First-principles data

| Crystal | Space group | System | Functional | Remark | Result |
|---|---|---|---|---|---|
| cubic TaFeCoSi | F-43m | - | BEEF-vdW | - | average DOS within approximately ±0.2 eV of the Fermi level 0.243 states/eV per atom; Fermi-surface average of v_F 2.608 10⁵ m/s; spin polarization near E_F 96.89 %; arithmetic mean of the Voigt and Reuss shear moduli 82.38 GPa; E_VRH 220.8 GPa; stiffness matrix element C11 306.6 GPa |
| triclinic BiSbO4 | P1 | - | r2SCAN meta-GGA | - | frequency of the highest optical mode at Γ in the computed cell 732.9 cm^-1; ΔH_mix relative to BiO2 (C2/c) and SbO2 (C2/c) -3.201 meV/atom |
| hexagonal Ru3Zn | P-6m2 | - | DFT (PBEsol) | without LO-TO splitting | maximum zone-center phonon frequency (no LO-TO splitting) 283 cm^-1 |
| rhombohedral Nb2Co3Cu | R-3m | - | DFT (PBEsol) | - | calculated energy band gap 0.00 eV |
| tetragonal HfTiNbN3 | I4mm | - | HSE06 hybrid DFT | - | K_0 294 GPa |
| rhombohedral Ga7Sb5As2 | R3m | 4 GPa | PET-OMAD-S+D3(BJ) (machine-learned potential) | - | average volume per atom 24.4 Å3/atom |
| orthorhombic Cd3Hg3SeTe5 | Pmm2 | - | DFT (PBEsol) | - | enthalpy of formation -0.28 eV/atom |
| triclinic Cd2Si3GeO10 | P-1 | - | DFT (PBEsol) | - | arithmetic mean of the Voigt and Reuss shear moduli 75.59 GPa; E_VRH 194.6 GPa; Poisson's ratio (Voigt–Reuss–Hill average) 0.287; polycrystalline P-wave velocity 6.858 km/s; v_t (polycrystal) 3.747 km/s |
| rhombohedral MgZnO2 | R3m | 4 GPa | r2SCAN meta-GGA | - | a-axis lattice constant 3.199 Å; unit-cell edge length c 15.56 Å; theoretical density 4.397 g/cc; average nearest-neighbor distance ⟨d_NN⟩ 1.949 Å; mean bond length between the Zn site and its 4 nearest neighbours 1.962 Å |
| orthorhombic Ni2In3Sn | Fmm2 | - | r2SCAN meta-GGA | - | average DOS within approximately ±0.4 eV of the Fermi level 0.470 states/eV per atom; frequency of the highest optical mode at Γ in the computed cell 196.2 cm^-1 |
| tetragonal Zn2SnGeN4 | I-4 | - | DFT (PBEsol) | - | Debye temperature Θ_D from the average sound velocity 507.4 K |
| Au2Ag2SnSb | I4mm | - | r2SCAN meta-GGA | - | average DOS within approximately ±0.2 eV of the Fermi level 0.347 states/eV per atom |
| cubic Sr2ScAuO6 | Fm-3m | - | MACE-MPA-0 (machine-learned potential) | - | enthalpy of formation -2.20 eV/atom |
| K2Li2SeTe | P4mm | - | WC | - | average volume per atom 26.6 Å3/atom |
| tetragonal YPtInAl4 | P4/mmm | - | SevenNet-l3i5 (machine-learned potential) | without LO-TO splitting | maximum zone-center phonon frequency (no LO-TO splitting) 321 cm^-1 |
| SnPbGe2Si8 | P1 | +2.4% biaxial strain in the (010) plane | r2SCAN meta-GGA | - | average volume per atom 23.7 Å3/atom |